Computed values

HSE06 predicts that a neutral missing K atom (site 1 of 2) in rhombohedral K₂NaSbCl₆ (R3, No. 146) (30-atom cell) has a calculated maximum gap around the Fermi energy of 2.831 eV, a calculated highest occupied to lowest unoccupied eigenvalue gap of 0.860 eV, a total magnetic moment per cell of 1 μB and a highest spin moment of any atom of 0.215 μB.

TASK predicts that N substituting for O (site 1 of 3) in TmAl3B4O12 (R32) (1 in 24) has a calculated maximum gap around the Fermi energy of 4.177 eV and a calculated highest occupied to lowest unoccupied eigenvalue gap of 0.621 eV.

r2SCAN predicts that a Pb atom occupying an Al lattice site in tetragonal In₂AlPSb₂ (I4̄m2, No. 119) (1 in 5) (remark: doubtful: the k-points may have missed a band edge, or a crossing of bands) has a calculated maximum gap around the Fermi energy of 0.276 eV.

DSH gives Se substituting for S (site 1 of 3) in Ga4TeS3 (Cm) (1 in 12) a calculated maximum gap around the Fermi energy of 2.372 eV and a calculated highest occupied to lowest unoccupied eigenvalue gap of 2.372 eV.